Calculated properties

When BaMg2AgSi (I4mm) is calculated with r²SCAN, the PDOS(E_F) of barium 5d orbitals per eV per atom of Ba is 0.67, the PDOS(E_F) of silver 4d orbitals per eV per atom of Ag is 0.031 and the PDOS(E_F) of silicon 3p orbitals per eV per atom of Si is 0.46.
When MnCo3P4 (Pm) is calculated with r²SCAN, the PDOS(E_F) of manganese 3d orbitals per eV per atom of Mn is 0.37, the PDOS(E_F) of cobalt 3d orbitals per eV per atom of Co is 0.24 and the PDOS(E_F) of phosphorus 3p orbitals per eV per atom of P is 0.078.
We ran r²SCAN on Ba2ScIrO6 (Fm-3m) and found that its PDOS(E_F) of barium 5d orbitals per eV per atom of Ba is 0.050, its PDOS(E_F) of scandium 3d orbitals per eV per atom of Sc is 0.096, its PDOS(E_F) of iridium 5d orbitals per eV per atom of Ir is 1.48 and its PDOS(E_F) of oxygen 2p orbitals per eV per atom of O is 0.18.
When La2Cu3AuSn4 (P-4m2) is calculated with r²SCAN, the PDOS(E_F) of lanthanum 5d orbitals per eV per atom of La is 0.54, the PDOS(E_F) of lanthanum 4f orbitals per eV per atom of La is 0.11, the PDOS(E_F) of copper 3d orbitals per eV per atom of Cu is 0.11, the PDOS(E_F) of gold 5d orbitals per eV per atom of Au is 0.11, the PDOS(E_F) of tin 5s orbitals per eV per atom of Sn is 0.042 and the PDOS(E_F) of tin 5p orbitals per eV per atom of Sn is 0.37.
When Hf3Cu2In3 (P-62m) is calculated with r²SCAN, the PDOS(E_F) of hafnium 5d orbitals per eV per atom of Hf is 1.17, the PDOS(E_F) of copper 3d orbitals per eV per atom of Cu is 0.21, the PDOS(E_F) of indium 5s orbitals per eV per atom of In is 0.008 and the PDOS(E_F) of indium 5p orbitals per eV per atom of In is 0.16.
When Y4ZnGa3 (P4/mmm) is calculated with r²SCAN, the PDOS(E_F) of yttrium 4d orbitals per eV per atom of Y is 0.68, the PDOS(E_F) of zinc 3d orbitals per eV per atom of Zn is 0.011, the PDOS(E_F) of gallium 4s orbitals per eV per atom of Ga is 0.035 and the PDOS(E_F) of gallium 4p orbitals per eV per atom of Ga is 0.20.
When Ca2PdZn3Ga4 (P-4m2) is calculated with r²SCAN, the PDOS(E_F) of calcium 3d orbitals per eV per atom of Ca is 0.41, the PDOS(E_F) of palladium 4d orbitals per eV per atom of Pd is 0.30, the PDOS(E_F) of zinc 3d orbitals per eV per atom of Zn is 0.015, the PDOS(E_F) of gallium 4s orbitals per eV per atom of Ga is 0.059 and the PDOS(E_F) of gallium 4p orbitals per eV per atom of Ga is 0.50.
We ran r²SCAN on La8Mg2In (C2/m) and found that its PDOS(E_F) of lanthanum 5d orbitals per eV per atom of La is 1.03, its PDOS(E_F) of lanthanum 4f orbitals per eV per atom of La is 0.11, its PDOS(E_F) of indium 5s orbitals per eV per atom of In is 0.042 and its PDOS(E_F) of indium 5p orbitals per eV per atom of In is 0.50.
We ran r²SCAN on Pt7InB2 (C222) and found that its PDOS(E_F) of platinum 5d orbitals per eV per atom of Pt is 0.40, its PDOS(E_F) of indium 5s orbitals per eV per atom of In is 0.13, its PDOS(E_F) of indium 5p orbitals per eV per atom of In is 0.17 and its PDOS(E_F) of boron 2p orbitals per eV per atom of B is 0.18.
When LaCe3Ac4N8 (R-3m) is calculated with r²SCAN, the PDOS(E_F) of lanthanum 5d orbitals per eV per atom of La is 0.21, the PDOS(E_F) of lanthanum 4f orbitals per eV per atom of La is 0.031, the PDOS(E_F) of cerium 5d orbitals per eV per atom of Ce is 0.20, the PDOS(E_F) of cerium 4f orbitals per eV per atom of Ce is 2.53, the PDOS(E_F) of actinium 6d orbitals per eV per atom of Ac is 0.33 and the PDOS(E_F) of actinium 5f orbitals per eV per atom of Ac is 0.042.
When Y2Rh3Si5 (Ibam) is calculated with r²SCAN, the PDOS(E_F) of yttrium 4d orbitals per eV per atom of Y is 0.48, the PDOS(E_F) of rhodium 4d orbitals per eV per atom of Rh is 0.39 and the PDOS(E_F) of silicon 3p orbitals per eV per atom of Si is 0.26.
When TbFe2Zn20 (Fd-3m) is calculated with r²SCAN, the PDOS(E_F) of terbium 5d orbitals per eV per atom of Tb is 0.61, the PDOS(E_F) of iron 3d orbitals per eV per atom of Fe is 0.96 and the PDOS(E_F) of zinc 3d orbitals per eV per atom of Zn is 0.007.
We ran r²SCAN on SrPd2Al5 (Immm) and found that its PDOS(E_F) of strontium 4d orbitals per eV per atom of Sr is 0.30, its PDOS(E_F) of palladium 4d orbitals per eV per atom of Pd is 0.14 and its PDOS(E_F) of aluminum 3p orbitals per eV per atom of Al is 0.27.
We ran r²SCAN on ZrRu2IrB (P4/mmm) and found that its PDOS(E_F) of zirconium 4d orbitals per eV per atom of Zr is 0.039, its PDOS(E_F) of ruthenium 4d orbitals per eV per atom of Ru is 0.48, its PDOS(E_F) of iridium 5d orbitals per eV per atom of Ir is 0.27 and its PDOS(E_F) of boron 2p orbitals per eV per atom of B is 0.010.
When BaLaNi2As2 (P-3m1) is calculated with r²SCAN, the PDOS(E_F) of barium 5d orbitals per eV per atom of Ba is 0.13, the PDOS(E_F) of lanthanum 5d orbitals per eV per atom of La is 0.23, the PDOS(E_F) of lanthanum 4f orbitals per eV per atom of La is 0.046, the PDOS(E_F) of nickel 3d orbitals per eV per atom of Ni is 0.47, the PDOS(E_F) of arsenic 4s orbitals per eV per atom of As is 0.009 and the PDOS(E_F) of arsenic 4p orbitals per eV per atom of As is 0.25.
We ran r²SCAN on Pd2IrTe2 (Ibam) and found that its PDOS(E_F) of palladium 4d orbitals per eV per atom of Pd is 0.24, its PDOS(E_F) of iridium 5d orbitals per eV per atom of Ir is 0.35, its PDOS(E_F) of tellurium 5s orbitals per eV per atom of Te is 0.018 and its PDOS(E_F) of tellurium 5p orbitals per eV per atom of Te is 0.26.
When Mg2Rh2IrZn5 (P4/mbm) is calculated with r²SCAN, the PDOS(E_F) of rhodium 4d orbitals per eV per atom of Rh is 0.56, the PDOS(E_F) of iridium 5d orbitals per eV per atom of Ir is 0.98 and the PDOS(E_F) of zinc 3d orbitals per eV per atom of Zn is 0.009.
We ran r²SCAN on TiMoFe4 (F-43m) and found that its PDOS(E_F) of titanium 3d orbitals per eV per atom of Ti is 1.00, its PDOS(E_F) of molybdenum 4d orbitals per eV per atom of Mo is 1.94 and its PDOS(E_F) of iron 3d orbitals per eV per atom of Fe is 0.60.
We ran r²SCAN on UFe8Al4 (I4/mmm) and found that its PDOS(E_F) of uranium 6d orbitals per eV per atom of U is 0.43, its PDOS(E_F) of uranium 5f orbitals per eV per atom of U is 0.88, its PDOS(E_F) of iron 3d orbitals per eV per atom of Fe is 0.51 and its PDOS(E_F) of aluminum 3p orbitals per eV per atom of Al is 0.33.
When Ba8Bi6O21 (P-1) is calculated with r²SCAN, the PDOS(E_F) of barium 5d orbitals per eV per atom of Ba is 0.007, the PDOS(E_F) of bismuth 6s orbitals per eV per atom of Bi is 0.14, the PDOS(E_F) of bismuth 6p orbitals per eV per atom of Bi is 0.022 and the PDOS(E_F) of oxygen 2p orbitals per eV per atom of O is 0.13.
When Y4Mg3Ag10 (Cmce) is calculated with r²SCAN, the PDOS(E_F) of yttrium 4d orbitals per eV per atom of Y is 1.19 and the PDOS(E_F) of silver 4d orbitals per eV per atom of Ag is 0.039.
We ran r²SCAN on WCoP8 (P-31c) and found that its PDOS(E_F) of tungsten 5d orbitals per eV per atom of W is 0.40, its PDOS(E_F) of cobalt 3d orbitals per eV per atom of Co is 0.48 and its PDOS(E_F) of phosphorus 3p orbitals per eV per atom of P is 0.25.
When Ba2MgSn (Fm-3m) is calculated with r²SCAN, the PDOS(E_F) of barium 5d orbitals per eV per atom of Ba is 0.23, the PDOS(E_F) of tin 5s orbitals per eV per atom of Sn is 0.032 and the PDOS(E_F) of tin 5p orbitals per eV per atom of Sn is 0.090.
We ran r²SCAN on YPdIn (Pnma) and found that its PDOS(E_F) of yttrium 4d orbitals per eV per atom of Y is 0.63, its PDOS(E_F) of palladium 4d orbitals per eV per atom of Pd is 0.15, its PDOS(E_F) of indium 5s orbitals per eV per atom of In is 0.040 and its PDOS(E_F) of indium 5p orbitals per eV per atom of In is 0.50.
When RbMn3Sb5 (P6/mmm) is calculated with r2SCAN+rVV10, the PDOS(E_F) of manganese 3d orbitals per eV per atom of Mn is 0.51, the PDOS(E_F) of antimony 5s orbitals per eV per atom of Sb is 0.019 and the PDOS(E_F) of antimony 5p orbitals per eV per atom of Sb is 0.36.
When K3Ce3GeS8 (R-3m) is calculated with r2SCAN+rVV10, the PDOS(E_F) of cerium 5d orbitals per eV per atom of Ce is 0.008, the PDOS(E_F) of cerium 4f orbitals per eV per atom of Ce is 4.56, the PDOS(E_F) of germanium 4s orbitals per eV per atom of Ge is 0.007, the PDOS(E_F) of germanium 4p orbitals per eV per atom of Ge is 0.002 and the PDOS(E_F) of sulfur 3p orbitals per eV per atom of S is 0.006.
We ran r²SCAN on YCoSb2 (P4/nmm) and found that its PDOS(E_F) of yttrium 4d orbitals per eV per atom of Y is 0.31, its PDOS(E_F) of cobalt 3d orbitals per eV per atom of Co is 0.51, its PDOS(E_F) of antimony 5s orbitals per eV per atom of Sb is 0.034 and its PDOS(E_F) of antimony 5p orbitals per eV per atom of Sb is 0.26.
We ran r²SCAN on Hf3Mn2Fe (P4/mmm) and found that its PDOS(E_F) of hafnium 5d orbitals per eV per atom of Hf is 0.61, its PDOS(E_F) of manganese 3d orbitals per eV per atom of Mn is 0.83 and its PDOS(E_F) of iron 3d orbitals per eV per atom of Fe is 0.38.
We ran r²SCAN on Fe3Zn (Cmmm) and found that its PDOS(E_F) of iron 3d orbitals per eV per atom of Fe is 0.36 and its PDOS(E_F) of zinc 3d orbitals per eV per atom of Zn is 0.008.
When ZrCuAg (P-6m2) is calculated with r²SCAN, the PDOS(E_F) of zirconium 4d orbitals per eV per atom of Zr is 1.23, the PDOS(E_F) of copper 3d orbitals per eV per atom of Cu is 0.088 and the PDOS(E_F) of silver 4d orbitals per eV per atom of Ag is 0.057.
We ran r²SCAN on La4In5Ge2 (P2/m) and found that its PDOS(E_F) of lanthanum 5d orbitals per eV per atom of La is 0.78, its PDOS(E_F) of lanthanum 4f orbitals per eV per atom of La is 0.073, its PDOS(E_F) of indium 5s orbitals per eV per atom of In is 0.050, its PDOS(E_F) of indium 5p orbitals per eV per atom of In is 0.38, its PDOS(E_F) of germanium 4s orbitals per eV per atom of Ge is 0.021 and its PDOS(E_F) of germanium 4p orbitals per eV per atom of Ge is 0.16.
We ran r2SCAN+rVV10 on Ac4Ir2Se (R-3m) and found that its PDOS(E_F) of actinium 6d orbitals per eV per atom of Ac is 0.21, its PDOS(E_F) of actinium 5f orbitals per eV per atom of Ac is 0.030, its PDOS(E_F) of iridium 5d orbitals per eV per atom of Ir is 0.026 and its PDOS(E_F) of selenium 4p orbitals per eV per atom of Se is 0.016.